{"compound": "orthorhombic Ti3Ga", "space_group": "Cmcm, No. 63", "method": "BEEF-vdW", "remark": "doubtful: it includes the strain energy of another functional's geometry", "enthalpy of formation [eV/atom]": -0.31}